Task: estimate the GGA-PBEsol result for the band of the bend of CH bonded to two C and Ru (mixed with the C-C stretch of CH bonded to two C and Ru; the 2nd highest in wavenumber of 4 such; 2 modes per cell) at the reacting site after the step N-H* + RuCp2 → N-Ru(C5H5)* + CpH on β-Si3N4(0001) with NH2 and NH coverages of 6.0 and 6.0 nm⁻² (cell area 1.5 nm²) (remark: such values missed their lab check in r2SCAN+rVV10; the product may have lower forms).
Answer: intensity-weighted band center in the harmonic approximation 1024 cm^-1

Task: estimate the rev-vdW-DF2 result for the band of the O-H stretch of OH bonded to two Al (the higher in wavenumber of 2 such; 3 modes per cell) at the reacting site before the step O-H* + Si(nPr)Cl3 → O-Si(nPr)Cl2* + HCl on hydroxylated α-Al2O3(0001), with 15.3 bridging OH per nm² (1.4 nm² cell) (remark: such values missed their lab check in r2SCAN+rVV10).
Answer: intensity-weighted band center in the harmonic approximation 3732 cm^-1

Q: What does r²SCAN+rVV10 give for the band of the rock of SiH2 bonded to two Ge (one mode per cell) at the reacting site before the step SiH2* → Si* + H2(g) (bridging the two atoms of one dimer (Ge and Ge)) on otherwise H-covered Si(001)-2×1, with its top layer of Ge (2.4 nm² cell)?
A: The ω_harm is 414 cm^-1 and the ω_harm (D in place of H) is 325 cm^-1.

Task: estimate the GGA-PBEsol result for the band of the antisymmetric C-H stretch of CH3 bonded to Si (the 2nd highest in wavenumber of 3 such; 2 modes per cell) at the reacting site after the step SiMe3(NMe2) → SiMe3* + NMe2* on bare GaN(10-10) surface with no adsorbates (cell area 1.0 nm²) (remark: the product may have lower forms).
Answer: intensity-weighted band center in the harmonic approximation 3019 cm^-1

Task: estimate the GGA-PBEsol result for the band of the Si-O stretch of OH bonded to Si (mixed with the motion of the slab's own bonds; the lower in wavenumber of 2 such; 4 modes per cell) at the reacting site before the step O-H* + O-Ru(C5H5)* → (O)2Ru* + CpH (earlier: RuCp2 binds at O-H and loses Cp as CpH) on OH-terminated amorphous SiO2 (4.1 OH nm⁻²) (cell area 1.5 nm²) (remark: such values missed their lab check in r2SCAN+rVV10; one small patch, and a learned potential made the glass).
Answer: intensity-weighted band center in the harmonic approximation 910 cm^-1

Q: What does rev-vdW-DF2 give for the band of the antisymmetric Si-C stretch of CH3 bonded to Si (mixed with the rock of CH3 bonded to Si; one mode per cell) at the reacting site after the step O-H* + SiMe3(NMe2) → O-SiMe3* + HNMe2 on Ge(100)-(2×1), with one OH and one H on each dimer, and every OH on the same side of the row (1.3 nm² cell) (remark: the product may have lower forms)?
A: The ω_harm is 671 cm^-1.

Q: What does r²SCAN+rVV10 give for the band of the B-F stretch of F bonded to B and Mo (one mode per cell) at the reacting site before the step F* + BF2* → BF3 (earlier: BF3 dissociates at its bond to F) on bare Mo(110) (1.1 nm² cell) (remark: such values missed their lab check in r2SCAN+rVV10)?
A: The ω_harm is 955 cm^-1.

Q: What does GGA-PBEsol give for the band of the wag of SiH2 bonded to N and O (mixed with the scissor of SiH2 bonded to N and O; one mode per cell) at the reacting site before the step O-H* + O-SiH2(NEt2)* → (O)2SiH2* + HNEt2 (earlier: SiH2(NEt2)2 binds at O-H and loses NEt2 as HNEt2) on OH-terminated amorphous InGaZnO4 (6.9 OH nm⁻²) (cell area 1.2 nm²) (remark: such values missed their lab check in r2SCAN+rVV10; one small patch, and a learned potential made the glass)?
A: The ω_harm is 909 cm^-1.

Task: estimate the PBEsol at r²SCAN's lattice result for interstitial H next to interstitial H in α-quartz GeO2 in P3121 (charge 0, C2 symmetry, local vibrational mode: the 3rd highest of 5, a rattling of H2 mixed with its rotation, which is far from harmonic, in a phonon gap) (remark: its lab check passed, but had no case like this).
Answer: harmonic vibrational wavenumber 697 cm^-1

Task: estimate the GGA-PBEsol result for the band of the bend of OH bonded to two Hf (the 4th highest in wavenumber of 4 such; one mode per cell) at the reacting site after the step O-H* + MoO2Cl2 → O-MoO2Cl* + HCl on OH-terminated amorphous HfO2 (6.7 OH nm⁻²) (cell area 1.2 nm²) (remark: such values missed their lab check in r2SCAN+rVV10; one small patch, and a learned potential made the glass; the product may have lower forms).
Answer: ω_harm 644 cm^-1

Task: estimate the r²SCAN result for interstitial C in zinc-blende GaAs in F-43m (charge 0, Cs but nearly C2v symmetry, local vibrational mode: the highest of 2, mainly a stretch of As-C) (remark: the ground state's spin is unsure).
Answer: harmonic vibrational wavenumber 779 cm^-1, harmonic vibrational frequency (64-site supercell, single k-point) 785 cm^-1 and ω_harm (¹²C → ¹³C at the defect's C) 752 cm^-1

Q: What does r²SCAN+rVV10 give for the band of the rock of CH3 bonded to three Ru (the higher in wavenumber of 2 such; one mode per cell) at the reacting site after the step AlMe2(OiPr) → AlMe(OiPr)* + Me* on bare ruthenium (0001) substrate (cell area 1.0 nm²) (remark: such values missed their lab check in r2SCAN+rVV10; the product may have lower forms)?
A: The ω_harm is 508 cm^-1 and the ω_harm (D in place of H) is 379 cm^-1.

Task: estimate the rev-vdW-DF2 result for the band of the bend of OH bonded to two Ir (the higher in wavenumber of 2 such; one mode per cell) at the reacting site after the step Ru(EtCp)2 → C14H17Ru* + H* (Ru(EtCp)2 dissociates at a C-H bond of an ethyl's CH3) on Ir(111) with fcc-site O at one-quarter-monolayer coverage in a (2×2) arrangement (cell area 1.0 nm²) (remark: such values missed their lab check in r2SCAN+rVV10; the product may have lower forms).
Answer: ω_harm 730 cm^-1

Task: estimate the rev-vdW-DF2 result for the band of the symmetric Rh-F stretch of F bonded to three Rh (one mode per cell) at the reacting site before the step F* + H* → HF (earlier: HF dissociates at a bond to H) on bare rhodium (111) substrate (cell area 1.0 nm²) (remark: such values missed their lab check in r2SCAN+rVV10).
Answer: ω_harm 348 cm^-1

Q: What does PBEsol at r²SCAN's lattice give for a B atom occupying a Mg lattice site paired with a B atom occupying a Mg lattice site in MgO (magnesium oxide) (charge +2, Ci symmetry, local vibrational mode: the 3rd highest of 8, shared by the defect's B and B) (remark: its lab check passed, but had no case like this)?
A: The harmonic vibrational wavenumber is 1107 cm^-1.

Q: What does RPBE at r²SCAN's lattice give for B on Si's site next to B on Si's site in 4H-SiC in P63mc (4H polytype, charge 0, C1 symmetry, local vibrational mode: the 2nd highest of 4, mostly of atoms other than the defect's B and B, in a phonon gap) (remark: its lab check passed, but had no case like this)?
A: The harmonic vibrational wavenumber is 715 cm^-1.

Q: What does r²SCAN give for a Si vacancy paired with a C atom occupying a Si lattice site in zinc-blende SiGe in F-43m, No. 216 (an ordered alloy, charge +1, Cs symmetry, local vibrational mode: the highest of 3) (remark: the cell may be too small; may depend on the cell's size and k-points)?
A: The harmonic vibrational wavenumber is 545 cm^-1 and the ω_harm (¹²C → ¹³C at the defect's C) is 526 cm^-1.

Task: estimate the GGA-PBEsol result for the band of the Mo-O stretch of OH bonded to two La and Mo (one mode per cell) at the reacting site after the step O-H* + MoO2Cl2 → O-MoO2Cl* + HCl on hydroxylated hexagonal La2O3(0001), with 10.0 OH per nm² (1.2 nm² cell) (remark: such values missed their lab check in r2SCAN+rVV10; one of several forms of this termination; the product may have lower forms).
Answer: ω_harm 518 cm^-1